DFT results

compound & space group & method & plasmonic quality −ε1/ε2 at 450 nm & reflectance at 450 nm [%] & contrast of the reflectance between polarisations at 450 nm [points] \\
\hline
cobalt monoboride (CoB) & Pnma & r2SCAN & 0.22 & 51 & 18 \\
HfRe2 & P63/mmc & r2SCAN & 0.01 & 54 & 6 \\